First-principles data

| Crystal | System | Theory | Remark | Result |
|---|---|---|---|---|
| H abstraction from adsorbed BH2OC(CH3)(CHC(CH3)(O)), giving BHOC(CH3)(CHC(CH3)(O))* + H*, on Ir(211) | - | harmonic transition-state theory on rev-vdW-DF2 | this method missed its lab check on barriers; a bond is so stretched that an adsorbate may be little more than its pieces; a lower, chelated state may have been missed; the path may not begin at the reactant's pose; no saddle, as the path falls straight to the products | log10 of the forward rate constant in s⁻¹ (200 °C) 10.9; log10 of the forward rate constant in s⁻¹ (300 °C) 11.3; log10 of the forward rate constant in s⁻¹ (400 °C) 11.5 |
| the reaction (CH3)3CNH2* → CH3C(CH2)(CH3)NH2* + H* on Ru(0001) precovered with 1.3 hfac per nm² | 1.59 nm² cell, hfac: hexafluoroacetylacetonate | harmonic transition-state theory on rev-vdW-DF2 | this method missed its lab check on clean surfaces' barriers; may be too fast, as any rise to the separated fragments isn't counted | log10 of the forward rate constant in s⁻¹ (200 °C) 8.6; log10 of the forward rate constant in s⁻¹ (300 °C) 9.4; log10 of the forward rate constant in s⁻¹ (400 °C) 9.9 |
| reaction Co(Me-amd)2* → Co(CH3NC(CH3)NCH2)(Me-amd)* + H* on Co/Si-terminated CoSi(100) precovered with 14.1 Si per nm² | 1.56 nm² cell, Me-amd: N,N'-dimethylacetamidinate | harmonic transition-state theory on optB88-vdW//rev-vdW-DF2 | the same calculation in rev-vdW-DF2 missed its lab check on clean surfaces' barriers; the surface itself rearranges; may be too fast, as any rise to the separated fragments isn't counted | log10 of the forward rate constant in s⁻¹ (200 °C) -0.3; log10 of the forward rate constant in s⁻¹ (300 °C) 2.0; log10 of the forward rate constant in s⁻¹ (400 °C) 3.6; log10 of the reaction probability per collision from the gas (300 °C) 0.0 |
| CH3C(ads) → CH3(ads) + C(ads) on tetragonal MoSi2(110) with mixed Mo–Si termination | - | harmonic transition-state theory on RPBE//rev-vdW-DF2 | - | log10 of the forward rate constant in s⁻¹ (200 °C) -8.2; log10 of the forward rate constant in s⁻¹ (300 °C) -4.5; log10 of the forward rate constant in s⁻¹ (400 °C) -2.0; log10 of the backward rate constant in s⁻¹ (300 °C, per site at unit coverages) 5.1 |
| reaction Pt(CH2CHCH2)2* → Pt(CH2CHCH2)(CH2CHCH)* + H* on Si-terminated PtSi(011) (axes b < a < c) precovered with 3.8 CH2CHCH2 per nm² | surface cell area 1.58 nm² | harmonic transition-state theory on r2SCAN+rVV10//rev-vdW-DF2 | the same calculation in rev-vdW-DF2 missed its lab check on clean surfaces' barriers; the layer rearranges into a higher form than its reference, and a lower one may exist; may be too fast, as any rise to the separated fragments isn't counted | log10 of the forward rate constant in s⁻¹ (200 °C) -4.9; log10 of the forward rate constant in s⁻¹ (300 °C) -1.7; log10 of the forward rate constant in s⁻¹ (400 °C) 0.5 |
| reaction EtCpH* → (EtCp)* + H* on Al-terminated NiAl(100) | EtCpH: 1-ethylcyclopentadiene | harmonic transition-state theory on r2SCAN+rVV10//rev-vdW-DF2 | the same calculation in rev-vdW-DF2 missed its lab check on barriers | log10 of the forward rate constant in s⁻¹ (200 °C) 4.6; log10 of the forward rate constant in s⁻¹ (300 °C) 6.3; log10 of the forward rate constant in s⁻¹ (400 °C) 7.5; log10 of the backward rate constant in s⁻¹ (300 °C, per site at unit coverages) 1.5; log10 of the reaction probability per collision from the gas (300 °C) 0.0 |
| breakdown of CH3N(CH3)CH2CHN(CH3)CH3 already adsorbed on Co/Si-terminated CoSi2(110) into CH3N(CH3)CH2CH* and N(CH3)2* | - | harmonic transition-state theory on rev-vdW-DF2 | this method missed its lab check on barriers | log10 of the forward rate constant in s⁻¹ (200 °C) 4.6; log10 of the forward rate constant in s⁻¹ (300 °C) 6.2; log10 of the forward rate constant in s⁻¹ (400 °C) 7.3; log10 of the backward rate constant in s⁻¹ (300 °C, per site at unit coverages) -2.6 |
| surface Ni(CH2CHCH2)2 splitting into Ni(CH2CHCH2) and CH2CHCH2, all adsorbed, on Ni/Si-terminated NiSi(111) precovered with 1.7 CH2CHCH2 per nm² | surface cell area 1.16 nm² | harmonic transition-state theory on r2SCAN+rVV10//rev-vdW-DF2 | the same calculation in rev-vdW-DF2 missed its lab check on clean surfaces' barriers; the layer rearranges into a higher form than its reference, and a lower one may exist; may be too fast, as any rise to the separated fragments isn't counted | log10 of the forward rate constant in s⁻¹ (200 °C) 11.0; log10 of the forward rate constant in s⁻¹ (300 °C) 11.4; log10 of the forward rate constant in s⁻¹ (400 °C) 11.6; log10 of the reaction probability per collision from the gas (300 °C, if the layer doesn't block it) 0.0 |
| CH3OH* dissociation into CH3* and OH* on Mo(110) with 12.5 preadsorbed CO per nm² | surface cell area 1.12 nm² | harmonic transition-state theory on optB88-vdW//rev-vdW-DF2 | the same calculation in rev-vdW-DF2 missed its lab check on clean surfaces' barriers | log10 of the forward rate constant in s⁻¹ (200 °C) 0.4; log10 of the forward rate constant in s⁻¹ (300 °C) 2.7; log10 of the forward rate constant in s⁻¹ (400 °C) 4.2; log10 of the backward rate constant in s⁻¹ (300 °C, per site at unit coverages) -1.2; log10 of the reaction probability per collision from the gas (300 °C, if the layer doesn't block it) -11.6 |
| Hf(HF)(NH)* formation from Hf(NH2)F* on Hf/N-terminated HfN(100) | - | harmonic transition-state theory on RPBE//rev-vdW-DF2 | the path's real top is probably higher; probably too high; only an estimate, as no saddle converged; a reactant or product has no intact minimum | log10 of the forward rate constant in s⁻¹ (200 °C) -12.7; log10 of the forward rate constant in s⁻¹ (300 °C) -7.8; log10 of the forward rate constant in s⁻¹ (400 °C) -4.4 |
| reaction Cu(hfac)(cod)* → Cu(CF3C(O)CC(CF3)O)(cod)* + H* on Al-terminated θ-CuAl2(001) precovered with 15.9 Al per nm² | 1.83 nm² cell, cod: 1,5-cyclooctadiene, hfac: hexafluoroacetylacetonate | harmonic transition-state theory on optB88-vdW//rev-vdW-DF2 | the same calculation in rev-vdW-DF2 missed its lab check on clean surfaces' barriers; the surface itself rearranges; may be too fast, as any rise to the separated fragments isn't counted | log10 of the forward rate constant in s⁻¹ (200 °C) -10.7; log10 of the forward rate constant in s⁻¹ (300 °C) -6.6; log10 of the forward rate constant in s⁻¹ (400 °C) -3.6; log10 of the reaction probability per collision from the gas (300 °C) 0.0 |
| elementary reaction Al(CH3)2BrCl(ads) + ZrBr3(ads) → Zr(CH3)Br3(ads) + Al(CH3)BrCl(ads) on the Al-terminated (110) surface of ZrAl3 (D0_23) | - | harmonic transition-state theory on r2SCAN+rVV10//rev-vdW-DF2 | the same calculation in rev-vdW-DF2 missed its lab check on barriers; further bonds break past the saddle | log10 of the forward rate constant in s⁻¹ (200 °C, per site at unit coverages) -1.6; log10 of the forward rate constant in s⁻¹ (300 °C, per site at unit coverages) 0.8; log10 of the forward rate constant in s⁻¹ (400 °C, per site at unit coverages) 2.5; log10 of the backward rate constant in s⁻¹ (300 °C, per site at unit coverages) -7.3 |
| reaction HfCpCl2* → HfCpCl* + Cl* on Si-terminated HfSi(210) (axes b < c < a) | - | harmonic transition-state theory on r2SCAN+rVV10//rev-vdW-DF2 | the same calculation in rev-vdW-DF2 missed its lab check on barriers | log10 of the forward rate constant in s⁻¹ (200 °C) 5.2; log10 of the forward rate constant in s⁻¹ (300 °C) 6.5; log10 of the forward rate constant in s⁻¹ (400 °C) 7.4 |
| reaction Rh(CH2CHCHCH2)(Cp)* + O* → Rh(Cp)* + CH2CHCHCH2O* on Rh(211) precovered with 7.9 O per nm² | surface cell area 1.78 nm² | harmonic transition-state theory on optB88-vdW//rev-vdW-DF2 | the same calculation in rev-vdW-DF2 missed its lab check on clean surfaces' barriers; the layer rearranges into a higher form than its reference, and a lower one may exist; may be too fast, as any rise to the separated fragments isn't counted | log10 of the forward rate constant in s⁻¹ (200 °C, per site at unit coverages) -8.0; log10 of the forward rate constant in s⁻¹ (300 °C, per site at unit coverages) -4.1; log10 of the forward rate constant in s⁻¹ (400 °C, per site at unit coverages) -1.3 |
| Si2Cl6* dissociation to SiCl2SiCl3* + Cl* on the (111) face of Si-terminated C54 TiSi2 carrying 8.8 Cl per nm² | surface cell area 1.36 nm² | harmonic transition-state theory on optB88-vdW//rev-vdW-DF2 | the same calculation in rev-vdW-DF2 missed its lab check on clean surfaces' barriers; the surface itself rearranges; the layer rearranges into a lower form than its reference; the layer has a lower arrangement that the search missed; counts from the reactant's rearranged layer; the search may have missed a lower arrangement of the layer; may include a further rebuilding of the surface; may be too fast, as any rise to the separated fragments isn't counted | log10 of the forward rate constant in s⁻¹ (200 °C) -8.0; log10 of the forward rate constant in s⁻¹ (300 °C) -4.4; log10 of the forward rate constant in s⁻¹ (400 °C) -1.9 |
| RuCl2(CO)3* → RuCl2(CO)2* + CO* on Al-terminated RuAl(100) with 5.6 CH3 nm⁻² preadsorbed | surface cell area 1.07 nm² | harmonic transition-state theory on optB88-vdW//rev-vdW-DF2 | the same calculation in rev-vdW-DF2 missed its lab check on clean surfaces' barriers; the layer rearranges into a higher form than its reference, and a lower one may exist; may be too fast, as any rise to the separated fragments isn't counted | log10 of the forward rate constant in s⁻¹ (200 °C) 2.8; log10 of the forward rate constant in s⁻¹ (300 °C) 4.8; log10 of the forward rate constant in s⁻¹ (400 °C) 6.2 |
| surface decomposition of CNH2* to CNH* + H* on the Al termination of Ni2Al3(10-11) | - | harmonic transition-state theory on r2SCAN+rVV10//rev-vdW-DF2 | the same calculation in rev-vdW-DF2 missed its lab check on barriers | log10 of the forward rate constant in s⁻¹ (200 °C) -4.1; log10 of the forward rate constant in s⁻¹ (300 °C) -1.0; log10 of the forward rate constant in s⁻¹ (400 °C) 1.2; log10 of the backward rate constant in s⁻¹ (300 °C, per site at unit coverages) -2.6 |
| the reaction cyclo[CCHCHCHCH]* → CHCHCHCHC* on Al/Cu-terminated η2-CuAl(001) (axes b < c < a) | - | harmonic transition-state theory on optB88-vdW//rev-vdW-DF2 | the same calculation in rev-vdW-DF2 missed its lab check on barriers | log10 of the forward rate constant in s⁻¹ (200 °C) -12.8; log10 of the forward rate constant in s⁻¹ (300 °C) -8.4; log10 of the forward rate constant in s⁻¹ (400 °C) -5.3; log10 of the backward rate constant in s⁻¹ (300 °C) -0.4 |
| the reaction SiI2* → SiI* + I* on Si-terminated Mo5Si3(110) | - | harmonic transition-state theory on rev-vdW-DF2 | this method missed its lab check on barriers | log10 of the forward rate constant in s⁻¹ (200 °C) 9.2; log10 of the forward rate constant in s⁻¹ (300 °C) 9.8; log10 of the forward rate constant in s⁻¹ (400 °C) 10.2; log10 of the backward rate constant in s⁻¹ (300 °C, per site at unit coverages) 4.3; log10 of the reaction probability per collision from the gas (300 °C) 0.0 |
| the reaction cyclo[CH2CH2CH2CH2CH2CH]* → cyclo[CH2CH2CH2CH2CHCH]* + H* on Si/Ti-terminated Ti5Si3(0001) | - | harmonic transition-state theory on rev-vdW-DF2 | this method missed its lab check on barriers; the program warned about an electronic state | log10 of the forward rate constant in s⁻¹ (200 °C) 4.6; log10 of the forward rate constant in s⁻¹ (300 °C) 6.1; log10 of the forward rate constant in s⁻¹ (400 °C) 7.2; log10 of the backward rate constant in s⁻¹ (300 °C, per site at unit coverages) -1.2 |
| reaction Ta(CH3)3Cl2* → Ta(CH2)(CH3)2Cl2* + H* on Al-terminated Al3Ta(110) precovered with 5.0 C2H5 per nm² | surface cell area 1.4 nm² | harmonic transition-state theory on rev-vdW-DF2 | this method missed its lab check on clean surfaces' barriers; the layer rearranges into a higher form than its reference, and a lower one may exist; a lower path may have been missed; may be too fast, as any rise to the separated fragments isn't counted | log10 of the forward rate constant in s⁻¹ (200 °C) -8.5; log10 of the forward rate constant in s⁻¹ (300 °C) -5.0; log10 of the forward rate constant in s⁻¹ (400 °C) -2.6; log10 of the reaction probability per collision from the gas (300 °C, if the layer doesn't block it) -18.9 |
| reaction Al(N(CH3)2)3* → Al(N(CH3)2)2* + N(CH3)2* on Al/Sc-terminated Al3Sc(111) precovered with 10.3 Sc per nm² | surface cell area 2.03 nm² | harmonic transition-state theory on r2SCAN+rVV10//rev-vdW-DF2 | the same calculation in rev-vdW-DF2 missed its lab check on clean surfaces' barriers; the surface itself rearranges; may include the slab's own magnetism; may be too fast, as any rise to the separated fragments isn't counted | log10 of the forward rate constant in s⁻¹ (200 °C) 9.9; log10 of the forward rate constant in s⁻¹ (300 °C) 10.4; log10 of the forward rate constant in s⁻¹ (400 °C) 10.8; log10 of the reaction probability per collision from the gas (300 °C) 0.0 |